First-principles data

[LDA] Cs2CoF6 (cesium hexafluorocobaltate(IV)) in No. 225: max. atomic spin moment m_s = 3.089 μ_B
[HSE06] Cu3N (copper(I) nitride) in No. 221, -0.8% biaxial strain parallel to (110): computed energy gap = 0.8 eV; vs measured: unstrained Cu3N (Pm-3m): band gap = 1.75 eV